DFT results

hybrid DFT (HSE06) gives a nearest-neighbor Zr_Hf–C_O pair in baddeleyite-type HfO2 (charge +3, spin 1/2, on the O site with 3 Hf at a mean 2.08 Å, about C1 symmetry, nucleus: O with 4 Hf at 2.12 to 2.28 Å, 2.52 Å from the atom with the most spin) a smallest-magnitude principal value of the ¹⁷O hyperfine tensor of -9.96 MHz, an intermediate-magnitude principal value of the ¹⁷O hyperfine tensor of -10.1 MHz, a ¹⁷O HFC principal value Aii (greatest in magnitude) of -20.3 MHz and a core spin-polarisation contribution to A_iso(¹⁷O) of 2.23 MHz.
hybrid DFT (HSE06) gives Ge on Zr's site next to Ta on Zr's site in monoclinic ZrO2 [P21/c] (charge 0, spin 1/2, about C1 symmetry, nucleus: O with 3 Zr at 2.10 to 2.22 Å, 2.42 Å from the atom with the most spin) (remark: this charge is never the stable one) a smallest-magnitude principal value of the ¹⁷O hyperfine tensor of -30.3 MHz, an intermediate-magnitude principal value of the ¹⁷O hyperfine tensor of -30.3 MHz, a ¹⁷O HFC principal value Aii (greatest in magnitude) of -56.6 MHz and a core spin-polarisation contribution to A_iso(¹⁷O) of 6.71 MHz.
hybrid DFT (HSE06) predicts that an Os_Al center in α-Al2O3 (charge +3, spin 1, about C1 symmetry, nucleus: O with 1 Os at 1.83 Å and 3 Al at 1.93 to 2.17 Å, 1.83 Å from the atom with the most spin) has a smallest-magnitude principal value of the ¹⁷O hyperfine tensor of 5.01 MHz, an intermediate-magnitude principal value of the ¹⁷O hyperfine tensor of 7.92 MHz, a ¹⁷O HFC principal value Aii (greatest in magnitude) of -20.6 MHz and a core spin-polarisation contribution to A_iso(¹⁷O) of 5.48 MHz.
hybrid DFT (HSE06) gives a nearest-neighbor N_O–N_O pair in B1 MgO (charge +1, spin 1/2, about D2h symmetry, nucleus: O with 6 Mg at 2.05 to 2.19 Å, 2.78 Å from the atom with the most spin, mean of 4 alike) (remark: this charge is never the stable one) a smallest-magnitude principal value of the ¹⁷O hyperfine tensor of -0.22 MHz, an intermediate-magnitude principal value of the ¹⁷O hyperfine tensor of 4.75 MHz, a ¹⁷O HFC principal value Aii (greatest in magnitude) of 4.95 MHz and a core spin-polarisation contribution to A_iso(¹⁷O) of 1.15 MHz.